Calculated properties

amorphous In-Ga-Zn-O (In:Ga:Zn = 3:2:1), Ga atom (neighbours O at 1.80, 1.89 and 1.90 Å; nearest metal Zn at 2.66 Å; 1.83 Å from the defect) with the most spin in its sphere at an O vacancy with one H 3.4 Å away (charge 0; as H on metal; the missing O was bonded to 1 Ga and 3 Zn; the metals nearest to the vacant site are Zn at 1.7 Å, Ga at 1.8 Å, Zn at 2.0 Å, In at 3.2 Å and Ga at 3.5 Å); r²SCAN (remark: a learned potential made the glass; this form is never the stable one in HSE06); local s spin magnetization inside the PAW sphere 0.084 electrons; p-projected spin density integrated over the atomic PAW sphere 0.112 electrons; d spin density integrated over the atom's PAW sphere 0.010 electrons
Ge₄Se₃S (space group P1̄, #2), Sn_{Se} defect, chemically ordered alloy, 2i site, 3 Ge neighbors, mean bond length 2.57 Å; DD-RSH-CAM; (0/2+) transition level above the valence band 0.34 eV; (0/2+) transition level below the conduction band 1.07 eV
lanthanum-doped HfO₂ in the polar Pca2_1 phase, La on 6.25% of cation sites with compensating V_O on 1.56% of O sites, in-plane lattice fixed to the polar phase's (001) plane at +1% biaxial strain, most stable orientation of this phase, one Hf₃₀La₂O₆₃ special quasirandom structure; GGA-PBEsol (remark: not checked against measurements); minimum pseudocubic lattice parameter 5.023 Å; length of the middle pseudocubic axis 5.094 Å; longest edge of the pseudocubic cell 5.312 Å
vacancy on the C site near the interface of SiO₂ on the polar faces of 4H-polytype SiC, model 3, distance 0.7 Å into the 4H-SiC layer from interface 2, 4H-SiC C-face (0001̄) / SiO₂, site with 4 bonds to Si; r²SCAN (remark: one site in one model; the defect moves or rebonds away from this site; includes a wider rearrangement of the stack; the same calculation in HSE06 missed its lab check); defect effective U parameter centered on charge state 0 6.15 eV; defect effective U parameter centered on charge state -1 -2.32 eV
La-doped cubic SrTiO₃ (Pm-3m) with 6.25% of the Sr sites substituted (1.0×10²¹ cm⁻³), neutral dopants arranged periodically, fixed undoped r2SCAN cell, without spin-orbit interaction; r²SCAN (remark: not checked against measurements; forms that distort the whole host were lower); Fermi level relative to the conduction band minimum of the undoped host at the same electron concentration with a jellium background 0.153 eV
W/o-HfO₂/W stack in short circuit ((001)-oriented Pca2_1 film, (110)-oriented metal), 8 cation planes thick, bcc W strained to fit the film, abrupt single-domain model, polarization counted from cubic fluorite, with 1/2 O added for each outermost cation at its top interface, polarized away from the top interface; LDA on r2SCAN+rVV10 geometries (remark: not checked against measurements); E_z in the film (+z along the out-of-plane polarization) 1.7 MV/cm
nickel disilicide (space group Fm3̄m, #225), iron diffusion by exchange with a vacancy, replacing nickel, with a nickel-site vacancy as its partner; r²SCAN; QTAIM charge of Fe in the ground-state configuration -0.79 e; local magnetic moment on Fe in the most stable configuration 0 μB; relaxation volume Ω_rel of the lowest-energy state -11.0 Å3; minimum Fe-Si distance in the ground state 2.30 Å
Ca,Ta-codoped polar orthorhombic Hf₀.₅Zr₀.₅O₂ (Pca2₁) with 3.12% Ca and 6.25% Ta on the cation sites, relaxed lattice parameters and positions (zero stress), one Zr₁₅Hf₁₄Ta₂CaO₆₄ SQS, no configurational averaging; r2SCAN+rVV10; density 8.201 g/cc; effective frequency of the polar phonons 307 cm⁻¹
the reaction 1/2 [Cu(Me-amd)]2(g) + 2 [AlH(CH3)2]2(g) → CuAl(s) + Al(Me-amd)(CH3)2(g) + 2 Al(CH3)3(g) + 2 H2(g), Me-amd: N,N'-dimethylacetamidinate; r2SCAN+rVV10//rev-vdW-DF2 (remark: this method missed its lab check, putting depositions too far uphill); ΔE_rxn (electronic) -1.22 eV; reaction Gibbs energy at 200 °C with all gaseous species at partial pressures of 1 bar -3.10 eV; reaction Gibbs energy at 300 °C with all gaseous species at partial pressures of 1 bar -3.46 eV; reaction Gibbs energy at 400 °C with all gaseous species at partial pressures of 1 bar -3.82 eV
reaction Si3H8* → SiH3SiH2* + SiH3* on Ni-terminated δ-Ni2Si(100) (axes b < a < c) precovered with 2.9 CH2CHCH2 per nm², surface cell area 1.05 nm²; harmonic transition-state theory on RPBE//rev-vdW-DF2 (remark: the layer rearranges into a higher form than its reference, and a lower one may exist; an adsorbate has partly split); log10 of the reverse rate coefficient in s⁻¹ per surface site at 300 °C, for unit coverages of the reacting species 0.7
amorphous ternary oxide containing gallium and zinc in a mole ratio of 2 to 1, Ga atom (bonded to 4 O; 3.79 Å from the defect) at an O vacancy holding one H (charge +1; as H on metal; the missing O was bonded to 3 Ga; nearest metals Ga at 1.6 Å, Ga at 2.7 Å, Ga at 3.2 Å, Ga at 3.4 Å and Zn at 3.4 Å); HSE06 on r2SCAN geometries (remark: such values missed their lab check; a learned potential made the glass; the sign means little, as η is near 1); gallium-71 quadrupolar coupling C_Q 13.4 MHz
H₁₂Si₁₀₈ model of a-Si:H with 10% H, reaction Si-Si + H2S → Si-SH + H-Si of one molecule with one Si-Si bond, at one 2.36 Å bond picked as typical, with the attacked Si bonded to 4 Si, and the leaving Si to 4 Si at angles of 88°, 102° and 111° to the bond, at the transition state; r2SCAN+rVV10 (remark: a learned potential made the glass; other bonds change too); Bader atomic charge Q of the attacked silicon centre 0.12 e; atoms-in-molecules (AIM) net charge of the leaving silicon 0.00 e; Bader charge q of the S from the incoming molecule -0.51 e; Bader charge on the transferred H atom -0.29 e
Ge-Ge bond of the germanium cluster model GeH(GeH₃)(OH)-GeH₃ undergoing oxidation by H₂O₂ plus F⁻ in aqueous solution, 3 additional explicit solvent waters, etchant standard state 1 mol/L, etchant pieces together from the start, non-lowest alternative, multistep oxidation; ωB97M-V/SMD//B3LYP-D4 (remark: this method missed its lab check; ωB97M-V's barriers for Ge and SiGe are far above those from measured etch rates); Gibbs free energy of activation ΔG‡ at 25 °C for the greatest climb from the reactants or any previously reached minimum 151.3 kJ/mol
zirconium silicate (space group I4₁/amd, #141), V_{O}–F_{O} center, charge 0, spin 1/2, about Cs symmetry, nucleus: Zr with 7 O at 2.10 to 2.29 Å, 3.01 Å from the atom with the most spin; r2SCAN on HSE06 geometries (remark: this charge is never the stable one); spin-up minus spin-down electron count in the atom's Voronoi cell 0.074 electrons
NH₂- and NH-covered beta-phase Si₃N₄(0001) (6.0 and 6.0 per nm², respectively), N atom (in C4H12N2Si; bonded to 2 C and Si; N-C 1.38 to 1.45 Å, N-Si 1.75 Å) of the adsorbed product of the step N-SiH(NMe2)2* + H → N-SiH(NMe2)(NMeCH2)* + H2 (earlier: SiH(NMe2)3 binds at N-H and loses NMe2 as HNMe2), areal coverage of 0.67 per square nanometer; r2SCAN ΔSCF on r2SCAN+rVV10 geometries (remark: not checked against measurements; the product may have lower forms); N 1s core-level shift (CLS) referenced to N with 2 C and one Si as bonded neighbors in the free tris(dimethylamino)silane (3DMAS) molecule -0.73 eV; initial-state contribution to ΔE_B(N 1s), referenced to the N site with one Si and 2 C neighbors in HSi[N(CH3)2]3(g) 0.25 eV; screening contribution to the N 1s binding-energy shift relative to N bonded to 2 C and Si in tris(dimethylamino)silane vapour -0.98 eV
B hopping along the coincidence-site interface of Cu(111) with Si-terminated cubic 3C-SiC(111), 13:9 heterointerface supercell, azimuthal angle 13.9°, misfit strain of -1.4% and -1.4% accommodated in SiC; r²SCAN (remark: this method missed its lab check; an idealized interface); Q along [1̄01] (formation + migration) 1.40 eV; Q along [12̄1] (formation + migration) 1.40 eV; activation energy in the easiest direction minus the bulk value 0.45 eV; activation energy in the easiest direction minus the bulk value, plus the segregation energy -0.55 eV
Si(100)-(2×1):F with one F per dimer Si atom, one impact of a neutral 25 eV F atom, impinging along the normal, aimed 0.1 Å from the highest Si, with the line 0.59 Å from an F atom 1.5 Å over the top and 0.10 Å from an Si atom in the top level, surface at 0 K; r2SCAN molecular dynamics (remark: one trajectory, not a mean); final kinetic energy E_k of the atoms left behind after a 468 fs simulation 8.00 eV; ΔE_pot(t_end = 468 fs) 6.17 eV; energy lost to the surrounding solid (modeled as damping) by the end of the simulation at 468 fs 11.03 eV
bilayer of boron phosphide on WSSe (Se-W-S from the bottom) in AbA Ab stacking, stacking listed bottom to top, anions in uppercase, layers strained to a common in-plane lattice constant; HSE06-D3(BJ) on r2SCAN+rVV10 geometries (remark: not checked against measurements; sensitive to the layer spacing, which this method didn't relax); energy difference from the AbA Bc stacking 65.77 meV per unit cell
the reaction PF* → F* + P* on Al-terminated NiAl(100); optB88-vdW//rev-vdW-DF2 (remark: the same calculation in rev-vdW-DF2 missed its lab check; no saddle, as the path falls straight to the products); barrier along the proposed path, relative to the adsorbed reactant 0.11 eV
shorted thin-film capacitor of wurtzite-structured AlN(0001) with Ti-terminated TiN(111) as top and bottom electrodes, 8 cation planes thick, rock-salt TiN strained to fit the film, abrupt single-domain model, with 1 N added for each outermost cation at its top interface, polarized away from the top interface; r2SCAN+rVV10 (remark: not checked against measurements; an electrode reconstructed); P_z(mid-film structure) − P_z(layered hexagonal) at zero field 131.7 μC/cm2; electric displacement at the centre of the film 128.8 μC/cm2; mid-film strain along the film normal, referenced to bulk with identical in-plane lattice constants -0.3 %
baddeleyite-type hafnium oxide, Niᵢ defect, lowest-energy structure taken separately for each charge; r²SCAN (remark: not checked against measurements); relaxation volume in charge state 0 5.3 Å3; strain derivative of the formation energy in charge state 0 under tensile biaxial strain in the (001) plane -113 meV/%; ∂E_form/∂ε for [100] uniaxial loading with free lateral relaxation, tensile strain positive, charge 0 -17 meV/%
Mo(NH₃)P(PF₃)₂* dissociation to MoP(PF₃)₂* + NH₃* on β-Mo₂N(001) (Mo/N termination); harmonic transition-state theory on rev-vdW-DF2 (remark: this method missed its lab check on barriers; the program warned about an electronic state); log10 of the reverse rate coefficient in s⁻¹ per surface site at 300 °C, for unit coverages of the reacting species 5.7
zinc oxide, Liᵢ–Cu_{Zn} center, charge 0, Cs symmetry, local vibrational mode: the 4th highest of 7; r²SCAN (remark: its lab check passed, but had no case like this; may lie within the host's longitudinal optical band); harmonic wavenumber ν̃ 600 cm⁻¹; vibrational frequency in the harmonic approximation with lithium-6 rather than lithium-7 in the defect centre 612 cm⁻¹
a single Pt adatom at a B step (with a triangular microfacet) of Rh(111); transition-state theory on r2SCAN+rVV10 with PBEsol's prefactor (remark: this method missed its lab check on barriers; the slab's magnetism may be an artefact); hop frequency per pathway on the terrace at 25 °C 3.1e+08 s⁻¹; hop frequency per pathway on the terrace at 100 °C 1.7e+09 s⁻¹; hop frequency per pathway on the terrace at 250 °C 1.2e+10 s⁻¹; hop frequency per pathway on the terrace at 400 °C 3.5e+10 s⁻¹